Calculated properties

compound & system & functional & remark & mean H-Ru ICOHP (added H bonded to 1 Al and 2 Ru) [eV] & mean H-Ru bond order ICOBI (added H bonded to 1 Al and 2 Ru) & mean H-Al ICOHP (added H bonded to 1 Al and 2 Ru) [eV] & mean H-Al bond order ICOBI (added H bonded to 1 Al and 2 Ru) \\
\hline
H-adsorbed RuAl(110) (θ = 12.0 H/nm², initially adsorbate-free surface) & 1.00 nm² surface cell & r2SCAN+rVV10 & from a provisional projection; r2SCAN+rVV10's magnetism here may be an artefact & -1.71 & 0.25 & -2.27 & 0.29 \\